Simulation summary

When ordered Ga0.75Al0.125In0.125P0.75As0.25 [P1, no. 1] is calculated with revPBE (remark: doubtful: it includes the strain energy of another functional's geometry), the Ga3AlP3As–Ga3InP3As mixing energy (Cm endmembers as reference) is 1.460 meV/atom.